{"formula": "a-InGaZnO₄ (cooling rate 3 K/ps)", "case": "In atom (neighbours O at 2.00, 2.05 and 2.27 Å; H at 1.81 Å; nearest metal Zn at 3.25 Å; 1.81 Å from the defect) at an O vacancy holding two H (charge 0; as two H on metals; the missing O was bonded to 2 In and 1 Zn; nearest metals In at 2.0 Å, In at 2.1 Å, Zn at 2.2 Å, Ga at 2.9 Å and Zn at 3.3 Å)", "xc": "LAK on r2SCAN geometries", "remark": "such values missed their lab check, which had only other elements; a learned potential made the glass; the sign means little, as η is near 1", "¹¹⁵In quadrupole coupling C_Q (eQV_zz/h) [MHz]": -350, "electric-field-gradient (EFG) asymmetry η": 0.93}